Computed values

compound; system; functional; remark; log10(k/s⁻¹) from the adsorbed state at 300 °C; log10(k/s⁻¹) from the adsorbed state at 400 °C
α-cristobalite SiO2(101) with 4.9 single silanols per nm²; "reaction O-SiHMe(OEt)* + H2O → O-SiHMe(OH)* + EtOH (co-reactant's ligand exchange; following O-H* + SiHMe(OEt)2 → O-SiHMe(OEt)* + EtOH; the grafted Si is bonded to one O of the surface), 1.63 nm² cell"; transition-state theory on HSE06-D3(BJ)//r²SCAN+rVV10 with a CCSD(T) cluster correction; "r2SCAN+rVV10 missed its lab check on barriers; a higher saddle may lie on the way"; -0.2; 1.5